Cr2GaB (P63/mmc) was studied in GGA-PBEsol, where its ρ equals 6.90 g/cm3, its energy above the lowest-energy combination of other phases equals 241 meV atom⁻¹ and its electronic density of states at the Fermi level N(EF) equals 0.97 per eV per atom.

Within r²SCAN, Mo2Mn3Ge3 (P63/mcm) is found to have a modulus of rigidity (G) of 61 GPa and an elastic modulus of 160 GPa.

MgTiRuS4 (Imma) was studied in r²SCAN, where its modulus of rigidity (G) equals 26 GPa and its elastic modulus equals 72 GPa.

Hf3BSe2 (P63/mmc) was studied in phonons alone in r2SCAN, at 300 K, where its r2SCAN electron mean free path at 300 K equals 11.0 nm.

Ac4As3 (Pm-3m) was studied in linear response in r2SCAN, where its electron-phonon coupling constant λ equals 0.24.

MoNiP2 (P63/mmc) was studied in r²SCAN, where its ρ equals 6.72 g/cm3, its energy above the lowest-energy combination of other phases equals -31 meV atom⁻¹, its atomization energy per atom equals 4.89 eV per atom and its electronic density of states at the Fermi level N(EF) equals 0.26 per eV per atom.

Within rev-vdW-DF2, ammonium chloride (P4/nmm) is found to have a volume of 10 Å³ per atom.

BaCaCeO4 (Pmc21) was studied in r²SCAN, where its heat of formation equals -3.3 eV per atom.

Within r²SCAN, yttrium tetraboride (P4/mbm) is found to have an rms Fermi velocity of 6.63 10⁵ m/s, a ħω_p,a of 2.92 eV, a Drude plasma frequency for E ∥ b of 2.92 eV and a c-axis plasma energy ħω_p of 4.04 eV.

Bi2InO5 (Pnma) was studied in r²SCAN, where its magnetization M equals 0.0 μB per atom.

Within HSE, MgGa6Al5Nb3O24 (Cm) is found to have a computed minimum direct band gap of 2.10 eV.

Within r2SCAN with the coupling to phonons, TiVTc2 (P4/mmm) is found to have a Sommerfeld coefficient γ (r2SCAN, SOC-corrected where applicable) of 8.24 mJ/(mol K²).

Within AMSET without the carriers' screening of phonons (r2SCAN's bands fitted to HSE06's, with spin-orbit coupling), Cu3Au3Ta2Te8 (R3m) (temperature: 600, bands: hse06, carriers: holes, doping: 19) is found to have an AMSET thermopower at 600 K for 10¹⁹ cm⁻³ hole doping of 374 uV/K, a maximum p-type power factor at 600 K from AMSET of 29.6 μW/(cm K²), a maximum p-type power factor along the best axis at 600 K from AMSET of 30.9 μW/(cm K²), an AMSET peak σS² along the most favorable axis divided by σS² along the least favorable axis at equal p-type doping and 600 K of 1.1 and a peak p-type ZT at 600 K with an assumed lattice thermal conductivity of 1.09.

LaInSb2 (P21/m) was studied in r2SCAN+rVV10, where its ρ equals 7.04 g/cm3, its energy above the lowest-energy combination of other phases equals 24 meV atom⁻¹, its atomization energy per atom equals 3.95 eV per atom and its electronic density of states at the Fermi level N(EF) equals 0.21 per eV per atom.

Na2AgAl3Te6 (C2/c) (temperature: 300) was studied in Boltzmann equation in PET-MAD, on a structure that the potential relaxed and DFT didn't, where its relative coherence contribution to the lattice thermal conductivity at 300 K (BTE, machine-learned potential) equals 52.22 %, its relative weight of the four-phonon channel in the scattering of phonons that carry heat, from MLIP-based Boltzmann transport at 300 K equals 21.1 %, its mean free path above which phonons carry half of the heat at 300 K (Boltzmann transport, machine-learned potential) equals 3.8 nm, its κL along a at 300 K (MLIP, BTE) equals 0.41 W m-1 K-1, its MLIP-BTE κl ∥ b at 300 K equals 0.37 W m-1 K-1 and its MLIP-based BTE lattice thermal conductivity along c at 300 K equals 0.23 W m-1 K-1.

Within HSE, CeInNSe2 (R-3m) (carriers: electrons) is found to have an effective mass m* of electrons along the axis of smallest mass from the HSE06 hybrid functional of 20.3 mₑ, an effective mass m* of electrons along the axis of largest mass from the HSE06 hybrid functional of 41.65 mₑ, an assured conduction-band density of states effective mass at the HSE06 level of 2.70 mₑ, an electron complexity factor (HSE06) of 0.2, an assured Fermi surface complexity factor for electrons from HSE06 of 0.2 and a HSE06 minimum direct CB1–CB2 splitting near the CBM of 0.04 eV.

Si3Te5S (P21/c) was studied in G0W0@r2SCAN (with r2SCAN's spin-orbit coupling added), where its computed smallest direct gap from G0W0 with spin-orbit coupling equals 2.18 eV and its computed minimum direct gap minus fundamental gap from G0W0 with spin-orbit coupling equals 0.00 eV.

Within r²SCAN, In5Nb2S4 (P-3m1) is found to have a computed energy band gap of 0.0 eV.

Within DD-r2SCANH with spin-orbit coupling, RbNaMgBr3Cl (Pmc21) is found to have a DD-r2SCANH minimum direct gap minus fundamental gap of 0.00 eV.

InGaTeSe (R3m) (temperature: 300) was studied in r2SCAN+rVV10, where its lattice contribution to the c-axis thermal conductivity at 300 K from Boltzmann transport theory at the r2SCAN level equals 1.51 W m-1 K-1.

NaCu3O2 (Ibam) was studied in r2SCAN+U, where its heat of formation equals -0.9 eV per atom.

Within r2SCAN, with independent particles, HfTaC2 (Fd-3m) is found to have an extinction coefficient k of the film at 193 nm of 2.06, a n (film, λ = 193 nm) of 2.21 and an absorber thickness for OD = 3 at λ = 193 nm of 51 nm.

TlCuO (Cccm) was studied in r2SCAN+U, where its volume equals 20 Å³ per atom.

Within AMSET without the carriers' screening of phonons (r2SCAN's bands fitted to HSE06's, with spin-orbit coupling), Au3NbTe4 (Fmm2) is found to have a Fröhlich scattering fraction for electrons in the impurity-free crystal at 900 K of 86 %, an n-type power factor anisotropy at 900 K (AMSET, best-axis peak over worst-axis value at the same doping) of 4.0, an AMSET power factor at 900 K and optimal electron doping along the most favourable axis of 32.4 μW/(cm K²), a σ (AMSET, ne = 10¹⁹ cm⁻³, T = 900 K) of 45 S/cm and an electron drift mobility μ computed using AMSET at a carrier density of 10¹⁹ cm⁻³ and 900 K of 28 cm²/Vs.

Within r²SCAN, Cs6Si43H6 (R32) is found to have a modulus of rigidity (G) of 44 GPa and an elastic modulus of 106 GPa.

ScAsSe2S (P63/m) (carriers: electrons) was studied in HSE06 with spin-orbit coupling where it matters, at 300 K, where its conduction-band DOS effective mass from HSE06 equals 1.88 mₑ.

Th3P4-type Th3As4 (temperature: 300) was studied in derived from AMSET without the carriers' screening of phonons (r2SCAN's bands fitted to HSE06's, with spin-orbit coupling), and from the phonons' Boltzmann equation (r2SCAN), where its dimensionless figure of merit at 600 K, optimised over electron concentration, with the phonon thermal conductivity scaled from 300 K equals 0.52.

Within r²SCAN, AgGa2AsS2 (Pnnm) is found to have a ρ of 4.79 g/cm3, an energy above the lowest-energy combination of other phases of 33 meV atom⁻¹ and an atomization energy per atom of 3.43 eV per atom.

NaLi2Sn (Fm-3m) (compare: mixture) was studied in GGA-PBEsol, where its V0 (PBEsol) equals 20.07 Å³ per atom and its PBEsol formation energy equals -0.308 eV per atom.

CsCu3O2 (P-3m1) (temperature: 300, bands: hse06, carriers: holes, doping: 19) was studied in perturbation theory (r2SCAN+U), where its electronic relative permittivity εel provided to AMSET equals 4.0.

zirconium(III) nitride (P63/mmc) was studied in r²SCAN, where its heat of formation equals -2.0 eV per atom. In the lab, ZrN (Fm-3m) shows a formation enthalpy of -365.5 kJ/mol, or -1.894 eV/atom (298 K).

magnesium cobaltite (Pnma) was studied in r²SCAN, where its heat of formation equals -1.8 eV per atom.